## Li1 Mg1 Ni1 O6 Te1 [P1]
r²SCAN+U results
volume: 10.2 A^3/atom

## ScMn3FeIr5 [I41md]
DFT (PBE) results
volume: 14.1 A^3/atom

## O12 Pb2 Th5 [C2/m]
r2SCAN meta-GGA results
volume: 16.4 A^3/atom

## LaNiGa2 [Cmcm]
r²SCAN+rVV10 results
volume: 19.5 A^3/atom

## Ba7Al4Ge9 [Fmm2]
r2SCAN meta-GGA results
volume: 29.1 A^3/atom

## Ba3MoB2O9 [P1]
DFT (PBE) results
volume: 17.1 A^3/atom

## B2 Li2 Zn1 [P6̄m2]
DFT (PBE) results
volume: 12.0 A^3/atom

## sodium lanthanum disulfide (NaLaS₂) [R3̄m]
r²SCAN+rVV10 results
volume: 25.1 A^3/atom

## Tl3V2Br9 [P-3m1]
r²SCAN+U+rVV10 results
volume: 29.0 A^3/atom

## Ba2 Br1 In1 O3 [P4/nmm]
r²SCAN+rVV10 results
volume: 19.9 A^3/atom

## Ag1 Hg1 I6 In1 [C2]
DFT (PBE) results
volume: 86.8 A^3/atom

## SbSF [Cc]
r²SCAN+D4 results
volume: 21.0 A^3/atom